DFT results

According to HISS, missing O atom near the interface of amorphous La2O3 with amorphous SiO2 (1.5 Å into the amorphous La2O3 from interface 2, at a site bonded to 4 La) (remark: one site in one model; the glass itself may hold the carrier; the defect moves or rebonds away from this site; not converged with the cell's size; the same calculation in HSE06 missed its lab check) has a (0/-1) charge transition level above the a-La2O3 VBM of 4.46 eV.